Computed values

Cu4 Ge1 O4 (space group I-4m2, no. 119), temperature: 300, bands: hse06, carriers: holes, doping: 19 / AMSET without the carriers' screening of phonons (r2SCAN's bands fitted to HSE06's, with spin-orbit coupling) / μp at 300 K from AMSET 14 cm²/(V s) / hole mobility μh at 300 K along the second-highest-mobility axis (AMSET) 18 cm²/(V s) / polar optical phonon (POP) fraction of intrinsic hole scattering at 300 K 93 % / hole POP scattering rate at 300 K (undoped crystal) 69.3 per ps / AMSET carrier mobility at a p-type doping level of 10¹⁹ cm⁻³ and T = 300 K 7 cm²/(V s) / hole conductivity σp from AMSET (10¹⁹ holes/cm³, 300 K) 11 S/cm
Ba2AgBi (space group Fm-3m), temperature: 300, bands: hse06, carriers: holes, doping: 19 / AMSET without the carriers' screening of phonons (r2SCAN's bands fitted to HSE06's, with spin-orbit coupling) / μp at 300 K from AMSET 526 cm²/(V s) / hole mobility μh at 300 K along the second-highest-mobility axis (AMSET) 526 cm²/(V s) / polar optical phonon (POP) fraction of intrinsic hole scattering at 300 K 93 % / hole POP scattering rate at 300 K (undoped crystal) 17.8 per ps / AMSET carrier mobility at a p-type doping level of 10¹⁹ cm⁻³ and T = 300 K 420 cm²/(V s) / hole conductivity σp from AMSET (10¹⁹ holes/cm³, 300 K) 673 S/cm
Al3 Li1 Sb2 Sn1 (space group Imm2, no. 44), temperature: 300, carriers: holes, doping: 19 / AMSET in r2SCAN with spin-orbit coupling / μp at 300 K from AMSET 476 cm²/(V s) / p-type Seebeck coefficient S (10¹⁹ cm⁻³, 300 K, AMSET) 233 μV/K / maximum p-type power factor at 300 K from AMSET 26.4 μW/(cm K²)
Co1 Ge1 Ta1 (space group F-43m, no. 216), temperature: 300, bands: hse06, carriers: holes, doping: 19 / AMSET without the carriers' screening of phonons (r2SCAN's bands fitted to HSE06's, with spin-orbit coupling) / μp at 300 K from AMSET 104 cm²/(V s) / hole mobility μh at 300 K along the second-highest-mobility axis (AMSET) 104 cm²/(V s) / polar optical phonon (POP) fraction of intrinsic hole scattering at 300 K 93 % / hole POP scattering rate at 300 K (undoped crystal) 15.9 per ps / AMSET carrier mobility at a p-type doping level of 10¹⁹ cm⁻³ and T = 300 K 64 cm²/(V s) / hole conductivity σp from AMSET (10¹⁹ holes/cm³, 300 K) 102 S/cm
Pb1 S5 (space group P2_1/m, no. 11), temperature: 300, bands: hse06, carriers: holes, doping: 19 / AMSET (r2SCAN's bands fitted to HSE06's, with spin-orbit coupling) / μp at 300 K from AMSET 50 cm²/(V s) / hole mobility μh at 300 K along the second-highest-mobility axis (AMSET) 32 cm²/(V s) / polar optical phonon (POP) fraction of intrinsic hole scattering at 300 K 99 % / hole POP scattering rate at 300 K (undoped crystal) 75.0 per ps / AMSET carrier mobility at a p-type doping level of 10¹⁹ cm⁻³ and T = 300 K 64 cm²/(V s) / hole conductivity σp from AMSET (10¹⁹ holes/cm³, 300 K) 103 S/cm
Ga2 In1 Ru1 (space group Pmn2_1, no. 31), temperature: 300, bands: hse06, carriers: holes, doping: 19 / AMSET without the carriers' screening of phonons (r2SCAN's bands fitted to HSE06's, with spin-orbit coupling) / μp at 300 K from AMSET 206 cm²/(V s) / hole mobility μh at 300 K along the second-highest-mobility axis (AMSET) 170 cm²/(V s) / polar optical phonon (POP) fraction of intrinsic hole scattering at 300 K 96 % / hole POP scattering rate at 300 K (undoped crystal) 19.9 per ps / AMSET carrier mobility at a p-type doping level of 10¹⁹ cm⁻³ and T = 300 K 146 cm²/(V s) / hole conductivity σp from AMSET (10¹⁹ holes/cm³, 300 K) 234 S/cm
Hf1 O1 S1 (space group P2_13, no. 198), temperature: 300, carriers: holes, doping: 19 / AMSET in r2SCAN with spin-orbit coupling / μp at 300 K from AMSET 35 cm²/(V s) / p-type Seebeck coefficient S (10¹⁹ cm⁻³, 300 K, AMSET) 311 μV/K / maximum p-type power factor at 300 K from AMSET 21.9 μW/(cm K²)
Au3 Bi4 Y3 (space group I-43d, no. 220), temperature: 300, bands: hse06, carriers: holes, doping: 19 / AMSET without the carriers' screening of phonons (r2SCAN's bands fitted to HSE06's, without spin-orbit coupling) / μp at 300 K from AMSET 129 cm²/(V s) / hole mobility μh at 300 K along the second-highest-mobility axis (AMSET) 129 cm²/(V s) / polar optical phonon (POP) fraction of intrinsic hole scattering at 300 K 88 % / hole POP scattering rate at 300 K (undoped crystal) 14.8 per ps / AMSET carrier mobility at a p-type doping level of 10¹⁹ cm⁻³ and T = 300 K 100 cm²/(V s) / hole conductivity σp from AMSET (10¹⁹ holes/cm³, 300 K) 161 S/cm
As2 Cd1 (space group P4_12_12, no. 92), temperature: 300, bands: hse06, carriers: holes, doping: 19 / AMSET without the carriers' screening of phonons (r2SCAN's bands fitted to HSE06's, with spin-orbit coupling) / μp at 300 K from AMSET 68 cm²/(V s) / hole mobility μh at 300 K along the second-highest-mobility axis (AMSET) 50 cm²/(V s) / polar optical phonon (POP) fraction of intrinsic hole scattering at 300 K 91 % / hole POP scattering rate at 300 K (undoped crystal) 31.5 per ps / AMSET carrier mobility at a p-type doping level of 10¹⁹ cm⁻³ and T = 300 K 41 cm²/(V s) / hole conductivity σp from AMSET (10¹⁹ holes/cm³, 300 K) 66 S/cm [experiment: As2 Cd1 (I4122): hole mobility = 100 cm²/(V s) (300 K)]
Cd3 Mg1 Sb8 (space group C222, no. 21), temperature: 300, bands: hse06, carriers: holes, doping: 19 / AMSET without the carriers' screening of phonons (r2SCAN's bands fitted to HSE06's, with spin-orbit coupling) / μp at 300 K from AMSET 156 cm²/(V s) / hole mobility μh at 300 K along the second-highest-mobility axis (AMSET) 132 cm²/(V s) / polar optical phonon (POP) fraction of intrinsic hole scattering at 300 K 97 % / hole POP scattering rate at 300 K (undoped crystal) 30.4 per ps / AMSET carrier mobility at a p-type doping level of 10¹⁹ cm⁻³ and T = 300 K 104 cm²/(V s) / hole conductivity σp from AMSET (10¹⁹ holes/cm³, 300 K) 167 S/cm